Simulation summary

Calculations on CoPd₅Pt₆ [Immm, orthorhombic] with r²SCAN yield a cell volume per atom of 14.9 Å³ per atom.
With r2SCAN+rVV10, we obtain for C₁₄H₁₀N₆S₄Zn [P2₁2₁2, orthorhombic] a cell volume per atom of 12.5 Å³ per atom.
With r²SCAN, we obtain for Sc₆Se₄Sn [Cmcm, orthorhombic] a cell volume per atom of 21.6 Å³ per atom.
With r²SCAN, we obtain for LaHfNi2 [P4/mmm] a cell volume per atom of 18.6 Å³ per atom.
Calculations on FeSn₃Y₃ [C2/m, monoclinic] with r²SCAN yield a cell volume per atom of 25.2 Å³ per atom.
Calculations on O₆RbSbSe [P312, trigonal] with r²SCAN yield a cell volume per atom of 15.8 Å³ per atom.
Calculations on Cd₃F₂O₂ [P2₁/c, monoclinic] with r²SCAN yield a cell volume per atom of 15.4 Å³ per atom.
Calculations on RbTbTe2 [R-3m] with r2SCAN+rVV10 yield a cell volume per atom of 36.9 Å³ per atom.